a Ga dangling bond (backed by three As) near the interface of HfO2 on GaAs(110), 1.0 Å into the GaAs from interface 1, the upper (110) face of GaAs against HfO2, total charge +1, reaction: Ga-H + H on an anion → bare Ga + H2 by HSE06 (remark: one path at one site in one model; not checked against measurements) => reverse energy barrier 0.34 eV
an In dangling bond (backed by two P and one O) near the interface of Al2O3 on In-terminated InP(001), 0.4 Å into the InP from interface 2, the lower cation-terminated (001) face of InP against Al2O3, total charge 0, reaction: In-H → H in one of that atom's back bonds by HSE06 (remark: one path at one site in one model; the bonds that change differ from those named; the products have a lower arrangement; not checked against measurements) => reverse energy barrier 0.88 eV, EFS − EIS 0.33 eV